PBEsol predicts that a neutral Pb-on-Se antisite defect (Pb<sub>Se</sub>) in MgPb<sub>3</sub>Se<sub>2</sub>Te<sub>2</sub> (space group R-3m) (supercell size: 32 atoms, reference: pure elements) has a defect formation energy of 2.82 eV.
PBE predicts that the (110) surface of fluorite-type CoSi2 (space group Fm-3m) (7.5 Å film) (remark: doubtful: it includes the strain energy of another functional's geometry) has a surface energy of 1.68 J/m².
MACE-MPA-0+D3(BJ) (machine-learned potential) gives AlGaSc<sub>4</sub>N<sub>6</sub> (space group C2/m) a volume of 10.4 Å³ per atom.
PBE gives AlGaPSb (space group R3m) (remark: doubtful: the gap is so narrow that the bands may be inverted) a mean electron mass of 0.14 electron masses.